DFT results

- (0001) facet of wurtzite-type ZnO bearing 5.6 bridging hydroxyl (OH) groups per square nanometer, inhibitor layer of butanethiol (bound by BuSH + OH* → C4H9S* + H2O), inhibitor coverage 0.7 nm⁻² (molecules), 1.44 nm² cell: r2SCAN+rVV10 mean length of the S-Zn bonds to the surface 2.43 Å, mean Bader charge of a molecule's largest adsorbed fragment -0.57 e, change in the cell's dipole moment from the uninhibited surface (positive if its positive end points outward) -0.30 e Å